compound & system & theory & remark & result \\
\hline
Ga on W's site in amorphous W39Si23N38 & mean over sites & RPBE on r²SCAN geometries & not checked against measurements; a learned potential made the glass; some hops don't start from their lowest state; sites were chosen for an easy hop of the host's atom & E$_{bind}$ to an adjacent W vacancy (> 0 for attraction) 0.26 eV \\
W-site Be in amorphous W$_{4}$N & mean over sites & PBEsol on r²SCAN geometries & not checked against measurements; a learned potential made the glass; sites were chosen for an easy hop of the host's atom & E$_{bind}$ to an adjacent W vacancy (> 0 for attraction) -0.23 eV; energy barrier for hopping into an adjacent W vacancy 0.40 eV; vacancy-assisted diffusion activation energy measured from the W self-diffusion value (difference of migration barriers, less the binding to the vacancy) -0.04 eV \\
W-site Ga in amorphous Ru$_{46}$W$_{28}$N$_{26}$ & mean over sites & PBEsol on r²SCAN geometries & not checked against measurements; a learned potential made the glass; only 1 site gave a value; sites were chosen for an easy hop of the host's atom & E$_{bind}$ to an adjacent W vacancy (> 0 for attraction) -0.78 eV; vacancy-assisted diffusion activation energy measured from the W self-diffusion value (difference of migration barriers, less the binding to the vacancy) -0.25 eV \\
W-site Au in amorphous W$_{36}$Si$_{14}$N$_{50}$ & mean over sites & r2SCAN & not checked against measurements; a learned potential made the glass; some hops differ from the host atom's; only 2 sites gave a value; sites were chosen for an easy hop of the host's atom & E$_{bind}$ to an adjacent W vacancy (> 0 for attraction) 0.84 eV \\
W-site Cu in amorphous W$_{50}$Si$_{20}$N$_{30}$ & mean over sites & PBEsol on r²SCAN geometries & not checked against measurements; a learned potential made the glass; some hops differ from the host atom's; only 2 sites gave a value; sites were chosen for an easy hop of the host's atom & E$_{bind}$ to an adjacent W vacancy (> 0 for attraction) 0.10 eV \\
W-site Bi in amorphous W$_{50}$Si$_{20}$N$_{30}$ & mean over sites & PBEsol on r²SCAN geometries & not checked against measurements; a learned potential made the glass; some hops differ from the host atom's; only 1 site gave a value; sites were chosen for an easy hop of the host's atom & E$_{bind}$ to an adjacent W vacancy (> 0 for attraction) 1.85 eV \\
Be on W's site in amorphous Ta40W35Si25 & mean over sites & RPBE on r²SCAN geometries & not checked against measurements; a learned potential made the glass; only 1 site gave a value; sites were chosen for an easy hop of the host's atom & E$_{bind}$ to an adjacent W vacancy (> 0 for attraction) 0.34 eV; energy barrier for hopping into an adjacent W vacancy 1.96 eV; vacancy-assisted diffusion activation energy measured from the W self-diffusion value (difference of migration barriers, less the binding to the vacancy) -0.97 eV \\
W-site Nb in amorphous Ni$_{55}$W$_{45}$ & mean over sites & PBEsol on r²SCAN geometries & not checked against measurements; a learned potential made the glass; only 1 site gave a value; sites were chosen for an easy hop of the host's atom & E$_{bind}$ to an adjacent W vacancy (> 0 for attraction) 0.08 eV; energy barrier for hopping into an adjacent W vacancy 0.64 eV \\